Simulation summary

formula, space group, method, remark, LaMn₂Al₂C–LaMn₂Ga₂C mixing energy (P4/mmm endmembers as reference) [meV/atom]
LaMn₂AlGaC, No. 99, r2SCAN, doubtful: the reference from which the result counts may be unsound, -20.42